DFT results

According to one-shot HSE06 on r2SCAN+rVV10 orbitals and geometries, a slab model of the orthorhombic Pca21 Hf0.5Zr0.5O2 (111) surface (free-standing, 5 cation layers) (1 NH3 adsorbed for every 45 Å² of each face, alternately stacked Hf and Zr planes, polar direction parallel to c) (remark: not checked against measurements; sensitive to the arrangement of H) has a shift in bulk-based ionization potential from the bare-slab value (averaged over both surfaces) of -1.24 eV.
According to one-shot HSE06 on r2SCAN+rVV10 orbitals and geometries, a slab model of the orthorhombic Pca21 HfO2 (100) surface (free-standing, 4 cation layers) (polar axis [001], H2O-covered surfaces (2 H2O/25 Å² each)) (remark: not checked against measurements; sensitive to the arrangement of H) has a shift in bulk-based ionization potential from the bare-slab value (averaged over both surfaces) of -2.08 eV.
At the one-shot HSE06 on r2SCAN+rVV10 orbitals and geometries level, an unsupported 10-cation-layer slab model of the rutile (P42/mnm) TiO2 (001) surface (2×2 slab model with a 84 Å² cross section, 2 H2O added to each of its two faces) (remark: not checked against measurements; sensitive to the arrangement of H) shows a shift in bulk-based ionization potential from the bare-slab value (averaged over both surfaces) of 1.10 eV.
According to one-shot HSE06 on r2SCAN+rVV10 orbitals and geometries, an unsupported 6-cation-layer ZrO2 (110) slab cleaved from the tetragonal P42/nmc phase (H2O adsorbed on both surfaces at 1 per 26 Å² each, indexed to lattice parameters 3.6, 3.6 and 5.2 Å) (remark: not checked against measurements; it may have no barrier to the lower form; sensitive to the arrangement of H; only metastable) has a shift in bulk-based ionization potential from the bare-slab value (averaged over both surfaces) of -0.95 eV.